Within r²SCAN+rVV10, Ba₂Sn (Fm3̄m, No. 225) is found to have a rigidity modulus of 11 GPa and an elastic modulus of 27 GPa.
Within r2SCAN meta-GGA, CaMnC (P4₂/mmc, No. 131) is found to have an atomic volume of 17.3 Å3/atom.
VWB₄ (P6₃mc, No. 186) (ISPIN = 1) was studied in GGA-PBE, where its rigidity modulus equals 239 GPa and its elastic modulus equals 563 GPa.
Within r²SCAN+U, Ba₂FeOsO₆ (Fm3̄m, No. 225) is found to have a crystallographic density Dx of 7.87 g/cm³.
V₂CrC₃ (P6₃/mmc, No. 194) was studied in GGA-PBE, where its crystallographic density Dx equals 5.93 g/cm³, its signed distance to the hull of all other phases (positive above) equals 99 meV atom⁻¹, its cohesive energy equals 6.69 eV atom⁻¹ and its electronic DOS g(EF) equals 0.28 per eV per atom.
Gd₂ZnSi₂ (P4/mbm, No. 127) was studied in r2SCAN meta-GGA, where its net magnetization equals 0.00 μB per atom.
Within r²SCANh, LiCo₂FeS₄ (C2, No. 5) is found to have a formation energy from the elements of -0.85 eV atom⁻¹.
NbNiB₂ (Pnma, No. 62) (ISPIN = 1) was studied in GGA-PBE, where its calculated energy gap equals 0.00 eV.
SrAu2F8 (I4/m) was studied in r2SCAN meta-GGA, where its formation energy from the elements equals -2.04 eV atom⁻¹.
Within r²SCANh, Ba₂LuBiO₆ (Fm3̄m, No. 225) is found to have an atomic volume of 15.4 Å3/atom.
potassium monofluorocarbonate (Pnma, No. 62) was studied in PBE0, where its net magnetization equals 0.00 μB per atom.
MgW3N6 (P63/mmc) was studied in r²SCAN, of the electrons alone, where its refractive index (RI) equals 3.394 and its optical anisotropy Δn equals 0.817.